Calculated properties

compound & symmetry & theory & result \\
\hline
monoclinic KBi5Nb4O18 & Cm, No. 8 & HSE & calculated band gap with spin-orbit coupling 3.90 eV; density 7.32 g/cm³; energy above competing phases 5 meV/atom \\
monoclinic Cu4Rh3Sb(SO4)8 & C2/m, No. 12 & HSE & calculated band gap with spin-orbit coupling 1.77 eV; density 3.64 g/cm³; energy above competing phases 68 meV/atom \\
triclinic Bi17ScIn6O36 & P1, No. 1 & r2SCANh & calculated band gap with spin-orbit coupling 3.00 eV; density 8.31 g/cm³; energy above competing phases 76 meV/atom \\
orthorhombic SrMg15Se8S8 & Fmm2, No. 42 & r2SCANh & calculated band gap with spin-orbit coupling 3.79 eV; density 2.77 g/cm³; energy above competing phases 64 meV/atom \\
Zn16Ga8AsO16N7 & Pm & B3LYP & calculated band gap with spin-orbit coupling 2.06 eV; density 5.62 g/cm³; energy above competing phases 57 meV/atom \\
triclinic Mg8Cd8O15Se & P1, No. 1 & r2SCANh & calculated band gap with spin-orbit coupling 2.36 eV; density 6.25 g/cm³; energy above competing phases 167 meV/atom \\
monoclinic PbMg8Hg7O16 & C2/m, No. 12 & B3LYP & calculated band gap with spin-orbit coupling 1.08 eV; density 7.60 g/cm³; energy above competing phases 115 meV/atom \\
orthorhombic Zn8ScIn8Al7O32 & Fmm2, No. 42 & r2SCANh & calculated band gap with spin-orbit coupling 3.19 eV; density 5.61 g/cm³; energy above competing phases 106 meV/atom \\
monoclinic Mg8Cd4Zn4TeS15 & Cm, No. 8 & r2SCANh & calculated band gap with spin-orbit coupling 2.89 eV; density 3.42 g/cm³; energy above competing phases 48 meV/atom \\
orthorhombic Sr15MgSc32O64 & Fmm2, No. 42 & HSE & calculated band gap with spin-orbit coupling 4.49 eV \\
monoclinic TlSr8Cu15O16 & C2/m, No. 12 & HSEsol & calculated band gap with spin-orbit coupling 2.09 eV; density 6.01 g/cm³; energy above competing phases 41 meV/atom \\
tetragonal Ag8CdZn15Ga8S32 & I-4, No. 82 & r2SCANh & calculated band gap with spin-orbit coupling 2.64 eV; density 4.44 g/cm³; energy above competing phases 10 meV/atom \\